Computed values

cubic platinum dialuminide (Fm-3m, cubic), vacancy-assisted Sb migration, on Al's site, paired with a vacancy of Al by PBEsol on r²SCAN geometries (remark: the same calculation in r2SCAN missed its lab check) → E_a for diffusion at constant c_v 0.93 eV
SiH4 on Si-terminated tetragonal WSi2(112) with 9.6 CO nm⁻² preadsorbed, 1.24 nm² cell by rev-vdW-DF2 (remark: this method missed its lab check on clean surfaces; the surface itself rearranges; the layer rearranges into a lower form than its reference; the layer has a lower arrangement that the search missed; the search may have missed a lower arrangement of the layer; may include a further rebuilding of the surface; the layer is metastable) → surface binding energy of the adsorbate, E_b (negative if bound) -0.21 eV, E_ads − E_ads(clean surface), positive if weaker 0.03 eV
amorphous oxide of In and Ga in the atomic ratio 1:1, O atom (bonded to 4 In at 2.15 to 2.30 Å), defect-free, quenched sample 7 by r²SCAN with semicore states (remark: such values missed their lab check; a learned potential made the glass) → oxygen-17 quadrupolar coupling C_Q 2.78 MHz
adsorbate-free Ru (0001) facet, C atom (bonded to H, O and 2 C; C-O 1.42 Å, C-C 1.52 Å) of intact adsorbed Hf(OiPr)4, coverage 0.63 per nm² by r²SCAN on r²SCAN+rVV10 geometries (remark: a charge-transfer final state, so the main line may lie higher) → Bader charge on C in the core-hole state, including the charge of the hole -0.52 e, increase in the adsorbate's Bader electron population with the core hole (an overestimate of the charge transfer) 0.51
corundum (alumina), Sc_Al, charge -1, spin 1/2, about C1 symmetry, nucleus: Sc with 6 O at 2.04 to 2.19 Å, part of the defect and with the most spin by PBEsol on HSE06 geometries (remark: transition-metal guests' couplings missed their lab check; the orbital term is left out, and may be large) → isotropic ⁴⁵Sc hyperfine coupling constant A_iso 12.5 MHz, axial ⁴⁵Sc HFC parameter b (A_∥ = A_iso + 2b) 27.7 MHz
single Sb-for-Si substitution 5.0 Å under the mixed Si–Ti termination of TiSi(210), axes b < c < a by rev-vdW-DF2 → signed vertical distance of Sb above the clean slab's top atoms -4.95 Å, Δr(Sb) relative to the lattice site 0.13 Å, d_min(Sb–Si) 2.60 Å, d_min(Sb–Ti) 2.61 Å, AIM atomic charge q_Sb -0.99 e, largest host-lattice atomic displacement u_max 0.19 Å
C adatom on Mo(110) precovered with 8.9 Cl atoms per nm², 1.12 nm² cell by optB88-vdW//rev-vdW-DF2 (remark: the same calculation in rev-vdW-DF2 missed its lab check on clean surfaces; the surface itself rearranges; the layer rearranges into a higher form than its reference, and a lower one may exist) → formation energy relative to CH4(g) and H2(g) 1.21 eV, E_ads − E_ads(clean surface), positive if weaker 0.29 eV
α-cristobalite SiO2(101) with 4.9 single silanols per nm², C atom (in a molecule with no bond to the surface; bonded to 3 H and N; one of 4 alike) of intact adsorbed SiMe2(NMe2)2, coverage 0.61 per nm² by PBEsol ΔSCF on r²SCAN+rVV10 geometries (remark: not checked against measurements) → C 1s core-electron binding energy shift (ΔCEBE) from C with 3 H and one N as bonded neighbors in an isolated Me2Si(NMe2)2 molecule 0.04 eV
Cl_O defect in amorphous InGaZnO4 with a low mass density of 4.75 g cm⁻³, Fermi level at the conduction band minimum, against ½Cl2 and ½O2 by r2SCAN (remark: a learned potential made the glass; not checked against measurements) → SD of E_form over sites (charge state +1) 0.52 eV
m-hafnium oxide, Va_Hf–W_Hf, charge -1, spin 1/2, about C1 symmetry, nucleus: O with 4 Hf at 2.12 to 2.25 Å, 2.74 Å from the atom with the most spin by r²SCAN on HSE06 geometries (remark: this charge is never the stable one) → ¹⁷O quadrupole coupling constant -0.60 MHz, Voronoi spin population of the atom 0.019 electrons
Si-H scission by F⁻ (aq., SiH(SiH3)F-H cluster for Si), 3 further explicit waters, etchant at 1 mol/L, associative path by ωB97M-V/C-PCM//B3LYP-D4 (remark: this method missed its lab check; the change with temperature is unreliable) → log₁₀(k_TST/s⁻¹) per bond (80 °C, [etchant] = 1 M) -1.6
the gas-phase ligand exchange Ti(CH3)Cl3 + Al(C2H5)3 → Ti(C2H5)(CH3)Cl2 + Al(C2H5)2Cl by ωB97X-D3(BJ) → entropy change at 298 K and 1 bar from the separated reactants to the singlet activated complex of step 1 of 2 -197.7 J/(mol K), ZPE(TS) − ΣZPE(separated reactants) for step 1 of 2 on the singlet path 6.1 kJ mol⁻¹